Crystal  Case  Method  Remark  on-site IFC of Nb (softest axis) [eV/Å²]  on-site force constant of Nb along the intermediate principal axis [eV/Å²]  Maximum principal value of the onsite force-constant tensor Φii of the niobium atom [eV/Å²]
zincblende GaAs  substitutional niobium on the gallium site (Nb_Ga), charge state +1, 1 unpaired electron  HSE  from a small supercell, whose images affect the defect strongly  13.6  13.6  15.5